With WC, we obtain for tetragonal IrAgCu6 in P4/mmm an electronic DOS in a window of about ±0.2 eV centered on the Fermi energy of 0.514 states/eV per atom.

Calculations on tetragonal NbSiP in P4/nmm ([001]–[110] shear strain: +4.5%) with PBEsol yield an electronic DOS in a window of about ±0.2 eV centered on the Fermi energy of 0.183 states/eV per atom, a ΔE vs. the undeformed cell of 4.644 meV atom⁻¹ and a shear stress σ_s of 3.028 GPa.

Calculations on Ni7Ge in Fm-3m with MS1 yield an electronic DOS in a window of about ±0.2 eV centered on the Fermi energy of 0.779 states/eV per atom, a spin polarization around the Fermi energy of -59.42 % and a highest spin magnetic moment among all atomic sites of 0.931 Bohr magnetons.

With TPSS, we obtain for rhombohedral Ga4P3Bi in R3m an electronic DOS in a window of about ±0.2 eV centered on the Fermi energy of 0.129 states/eV per atom.

Calculations on cubic YbNi4Cd in F-43m with r2SCAN (remark: doubtful: two programs disagree under PBEsol) yield an electronic DOS in a window of about ±0.2 eV centered on the Fermi energy of 2.716 states/eV per atom.

Calculations on ZrVCSi in P-3m1 (on the lattice of TiVCSi) with PBEsol yield an electronic DOS in a window of about ±0.2 eV centered on the Fermi energy of 0.384 states/eV per atom.

Calculations on AgCoB in P4/nmm (on the lattice of MgCoB) with AM05 yield an electronic DOS in a window of about ±0.2 eV centered on the Fermi energy of 0.450 states/eV per atom.

With WC, we obtain for tetragonal Mo3IrPt2 in P4/mmm an electronic DOS in a window of about ±0.2 eV centered on the Fermi energy of 0.813 states/eV per atom.

With LDA+SOC, we obtain for orthorhombic Sc2HfTe4 in Cmmm an electronic DOS in a window of about ±0.2 eV centered on the Fermi energy of 0.631 states/eV per atom.

Calculations on trigonal PtRh2 in P-3m1 with HSE06 yield an electronic DOS in a window of about ±0.2 eV centered on the Fermi energy of 1.076 states/eV per atom and a mean Fermi velocity ⟨v_F⟩ of 5.132 10⁵ m/s.

Calculations on LuHfZr2 in Cmmm with HSE12s yield an electronic DOS in a window of about ±0.2 eV centered on the Fermi energy of 1.195 states/eV per atom and a mean Fermi velocity ⟨v_F⟩ of 3.832 10⁵ m/s.

Calculations on trigonal ZnIr2Sn2 in P-3m1 with HSE06 yield an electronic DOS in a window of about ±0.2 eV centered on the Fermi energy of 0.289 states/eV per atom, a VRH shear modulus G of 60.21 GPa, an isotropic Young's modulus in the Voigt–Reuss–Hill (VRH) scheme of 160.8 GPa, a second-order elastic constant C11 of 222.4 GPa, a second-order elastic constant C12 of 124.3 GPa and a second-order elastic constant C13 of 120.6 GPa.

With rev-vdW-DF2, we obtain for Nb2Pd in Fmmm an electronic DOS in a window of about ±0.2 eV centered on the Fermi energy of 0.713 states/eV per atom and a mean Fermi velocity ⟨v_F⟩ of 5.071 10⁵ m/s.

With r2SCAN, we obtain for V2MoCr in Fm-3m (+1.5% uniaxial strain along [110], other dimensions held) an electronic DOS in a window of about ±0.2 eV centered on the Fermi energy of 0.867 states/eV per atom and a mean Fermi velocity ⟨v_F⟩ of 4.970 10⁵ m/s.

Calculations on orthorhombic Ta2Pd in Fmmm with vdW-DF3-opt1 yield an electronic DOS in a window of about ±0.2 eV centered on the Fermi energy of 0.737 states/eV per atom and a mean Fermi velocity ⟨v_F⟩ of 4.730 10⁵ m/s.

Calculations on silver (Ag) with LDA yield an electronic DOS in a window of about ±0.2 eV centered on the Fermi energy of 0.270 states/eV per atom, a mean Fermi velocity ⟨v_F⟩ of 14.02 10⁵ m/s, a ħω_p (directional average) of 9.061 eV and a direction-averaged ρλ of 8.521 10⁻¹⁶ Ω m². In experiments on Ag (Fm-3m), the plasma energy is 9.2 eV (Drude plasma energy).

With LDA, we obtain for orthorhombic Mo2IrCuAl2 in F222 an electronic DOS in a window of about ±0.2 eV centered on the Fermi energy of 0.449 states/eV per atom.

Calculations on rhombohedral rhenium diboride (ReB2) in R-3m with PBEsol yield an electronic DOS in a window of about ±0.2 eV centered on the Fermi energy of 0.280 states/eV per atom.

With LDA, we obtain for trigonal HfZrPtSe6 in P3m1 (+1% biaxial strain in (0001), no Poisson relaxation) an electronic DOS in a window of about ±0.2 eV centered on the Fermi energy of 0.162 states/eV per atom, a ΔE vs. the undeformed cell of 2.171 meV atom⁻¹ and a mean in-plane stress σ_∥ (positive = tensile) of 1.620 GPa.

Calculations on monoclinic TaTiMo2 in C2/m (at the lattice parameters of TaWMo2) with r2SCAN yield an electronic DOS in a window of about ±0.2 eV centered on the Fermi energy of 1.128 states/eV per atom, a mean Fermi velocity ⟨v_F⟩ of 4.536 10⁵ m/s, a ħω_p (directional average) of 7.060 eV and a direction-averaged ρλ of 5.678 10⁻¹⁶ Ω m².

With LDA, we obtain for Mg3Y3ZnSi2 in P-62m an electronic DOS in a window of about ±0.2 eV centered on the Fermi energy of 0.516 states/eV per atom.

Calculations on SrAuPtSi2 in I-4m2 (on the lattice of SrAuCuSi2) with HSE12s+SOC yield an electronic DOS in a window of about ±0.2 eV centered on the Fermi energy of 0.382 states/eV per atom.

Calculations on trigonal ordered In0.25Ga0.75P0.5Sb0.5 in P3m1 with HSE06 yield an electronic DOS in a window of about ±0.2 eV centered on the Fermi energy of 0.019 states/eV per atom.

Calculations on tetragonal La2NiN2 in I4/mmm with TM yield an electronic DOS in a window of about ±0.2 eV centered on the Fermi energy of 0.255 states/eV per atom.

With HSE06, we obtain for monoclinic Au2Ge2BiSb in Pm (uniaxial strain ε = +1% along [001]) (remark: doubtful: it relaxed to a cell whose proportions differ from the given one's by over 8%) an electronic DOS in a window of about ±0.2 eV centered on the Fermi energy of 0.399 states/eV per atom, a ΔE vs. the undeformed cell of 0.444 meV atom⁻¹ and a uniaxial tensile stress (negative in compression) of 0.526 GPa.

Calculations on cubic Ru2AlSi in Fm-3m (+1% [110] uniaxial strain, lateral dimensions fixed) with PBEsol yield an electronic DOS in a window of about ±0.2 eV centered on the Fermi energy of 0.438 states/eV per atom, a mean Fermi velocity ⟨v_F⟩ of 6.011 10⁵ m/s, a ΔE vs. the undeformed cell of 1.626 meV atom⁻¹ and a uniaxial tensile stress (negative in compression) of 4.064 GPa.

With r2SCAN, we obtain for tetragonal Ir5LiAl4 in P4/mmm an electronic DOS in a window of about ±0.2 eV centered on the Fermi energy of 0.238 states/eV per atom.

With r2SCAN+D3(BJ)-ATM, we obtain for orthorhombic Ti2HfN3 in Immm an electronic DOS in a window of about ±0.2 eV centered on the Fermi energy of 0.402 states/eV per atom.

With MS2, we obtain for cubic MnRh in Pm-3m an electronic DOS in a window of about ±0.2 eV centered on the Fermi energy of 0.674 states/eV per atom, a mean Fermi velocity ⟨v_F⟩ of 4.520 10⁵ m/s, a spin polarization around the Fermi energy of 79.32 % and a highest spin magnetic moment among all atomic sites of 3.501 Bohr magnetons. As measured, MnRh (tetragonal CuAu (L1_0) type, P4/mmm) has an ordered moment of 2.3 μB (for Mn, 77 K, neutron diffraction).

Calculations on BaAg2Si2 in I4/mmm (+1% biaxial strain in the (110) plane) with PBEsol yield an electronic DOS in a window of about ±0.2 eV centered on the Fermi energy of 0.361 states/eV per atom, a ΔE vs. the undeformed cell of 1.802 meV atom⁻¹ and a mean in-plane stress σ_∥ (positive = tensile) of 1.360 GPa.

With HSE12s, we obtain for tetragonal Hf4Cr in I4/m (at the lattice parameters of Hf4W) an electronic DOS in a window of about ±0.2 eV centered on the Fermi energy of 0.734 states/eV per atom.

With PBEsol, we obtain for tetragonal ZrTa in P4/nmm an electronic DOS in a window of about ±0.2 eV centered on the Fermi energy of 1.318 states/eV per atom, a mean Fermi velocity ⟨v_F⟩ of 4.037 10⁵ m/s, a VRH shear modulus G of 47.70 GPa, an isotropic Young's modulus in the Voigt–Reuss–Hill (VRH) scheme of 127.4 GPa, a second-order elastic constant C11 of 204.3 GPa and a second-order elastic constant C12 of 88.35 GPa.